Calculated properties

unsupported 6-cation-layer (100) slab cleaved from ferroelectric o-HfO2 (Pca21), c-polar, 1×2 surface cell (51 Å²), clean faces, 1 Ta_Hf + 1 N_O, both at the second cation layer / r2SCAN+rVV10 (remark: this method missed its lab check; the doped film is only metastable; the doped film is only metastable with the dopants in the middle) / segregation energy from the film center, negative if favorable -0.201 eV per Ta